PtZn3 (I4/mmm), (100) surface, 5.7 Å film; r²SCAN; mean distance to the nearest neighbour 2.620 Å; distance between the film's outermost nuclei 4.316 Å; shortest distance between two atoms 2.546 Å
AuRhO2 (P63/mmc), (10-10) surface, 5.3 Å film; HSE06; mean distance to the nearest neighbour 1.991 Å; distance between the film's outermost nuclei 4.323 Å; shortest distance between two atoms 1.971 Å
BaIrNiAs2 (100) (I-4m2), slab thickness = 4.0 Å; r²SCAN; mean distance to the nearest neighbour 2.519 Å; distance between the film's outermost nuclei 3.756 Å; shortest distance between two atoms 2.273 Å
TiRh3, (111) slab, ca. 13 Å thick, outermost rhodium exchanged for cobalt; PBEsol; mean distance to the nearest neighbour 2.565 Å; height between the outermost atoms 10.64 Å; distance from a replaced site to the nearest atom of the rest of the film 2.522 Å